First-principles data

Hf₂Te₁₁ in C2/m, scheme: MBD-FI, parts: layers / HSE06+TS (on r2SCAN+D4's structures) / exfoliation energy in HSE06+TS: 16.4 meV/Å²
LiSn₂O₆H₃ in Cm, scheme: MBD-FI, parts: layers / HSE06+TS (on r2SCAN+rVV10's structures) (remark: unreliable with an alkali metal) / exfoliation energy in HSE06+TS: 92.6 meV/Å²
Zr₂TeI₂ in P6̄2c, scheme: MBD-FI, parts: layers / HSE06+TS / exfoliation energy in HSE06+TS: 25.0 meV/Å²
SnNaP in P6₃mc, scheme: MBD-FI, parts: layers / HSE06+TS (on r2SCAN+rVV10's structures) (remark: unreliable with an alkali metal) / exfoliation energy in HSE06+TS: 100.9 meV/Å²